DFT results

r2SCAN, for the best-conducting or the mean polarisation predicts that ZrTe3 (P2_1/m, No. 11) (wavelength: 633, thickness: 10) has a lowest plasmon resonance energy (max-conductivity or avg. polarization) of 17.40 eV.